Within r²SCAN+U and HSE06, delafossite AgFeO2 (R-3m) is found to have a highest LO frequency of the IR-active modes of 651 cm⁻¹.

Within r²SCAN+U and HSE06, AgFeV2O7 (P-1) is found to have a highest LO frequency of the IR-active modes of 1046 cm⁻¹.

barite-type CsClO4 was studied in r2SCAN meta-GGA, where its highest LO frequency of the IR-active modes equals 1184 cm⁻¹.

Within r2SCAN meta-GGA, Sr2BiScO6 (P2_1/c) is found to have a highest LO frequency of the IR-active modes of 677 cm⁻¹.

rock-salt AgCl was studied in r2SCAN meta-GGA, where its highest LO frequency of the IR-active modes equals 179 cm⁻¹. When it is measured, the zone-centre LO phonon is 24 meV.

cubic RbNiF3 (Pm-3m) was studied in r²SCAN+U and HSE06, where its highest LO frequency of the IR-active modes equals 474 cm⁻¹.

Ga4SnSb2Se (I-42m) was studied in r²SCAN and r²SCAN+rVV10, where its highest LO frequency of the IR-active modes equals 240 cm⁻¹.

Within r2SCAN meta-GGA, Ca3SnH2 (Cmcm) is found to have a highest LO frequency of the IR-active modes of 1129 cm⁻¹.

Y4N2Te2S (C2/m) was studied in r2SCAN meta-GGA, where its highest LO frequency of the IR-active modes equals 671 cm⁻¹.

MgZrO3 (R-3) was studied in r2SCAN meta-GGA, where its highest LO frequency of the IR-active modes equals 738 cm⁻¹.

Within r²SCAN+U, LiInMo3O8 (P3m1) is found to have a highest LO frequency of the IR-active modes of 843 cm⁻¹.

Within r²SCAN and r²SCAN+rVV10, KYTe2 (R-3m) is found to have a highest LO frequency of the IR-active modes of 197 cm⁻¹.

RbSbB2O6 (Cc) was studied in r2SCAN meta-GGA, where its highest LO frequency of the IR-active modes equals 1491 cm⁻¹.

AuO (P2_1/c) was studied in r2SCAN meta-GGA, where its highest LO frequency of the IR-active modes equals 666 cm⁻¹.

BaAg2SnTeS3 (P1) was studied in r²SCAN and r²SCAN+rVV10, where its highest LO frequency of the IR-active modes equals 364 cm⁻¹.

Within r2SCAN meta-GGA, Ca2Ti3O8 (C2/m) is found to have a highest LO frequency of the IR-active modes of 756 cm⁻¹.

CuGa2O(SeO3)3 (Pmna) was studied in r²SCAN and HSE06 (remark: has imaginary modes), where its highest LO frequency of the IR-active modes equals 887 cm⁻¹.

Within r2SCAN meta-GGA, Sn4OF6 (P2_12_12_1) is found to have a highest LO frequency of the IR-active modes of 625 cm⁻¹.

Within r2SCAN meta-GGA, MgZrNi2Bi2 (I-42d) is found to have a highest LO frequency of the IR-active modes of 242 cm⁻¹.

Ca2NiIrO6 (P2_1/c) was studied in r²SCAN+U and HSE06, where its highest LO frequency of the IR-active modes equals 735 cm⁻¹.

Within r2SCAN meta-GGA, SrGeOS2 (P212121) is found to have a highest LO frequency of the IR-active modes of 834 cm⁻¹.

Within r²SCAN+U and HSE06, Sr2Mn(BO3)2 (C2/m) is found to have a highest LO frequency of the IR-active modes of 1384 cm⁻¹.

antipovite (Cu5O2(PO4)2) was studied in r²SCAN and HSE06, where its highest LO frequency of the IR-active modes equals 1197 cm⁻¹.

Within r²SCAN+U and PBEsol+U, Ca3Mn2Si3O12 (I4_1/a) is found to have a highest LO frequency of the IR-active modes of 977 cm⁻¹.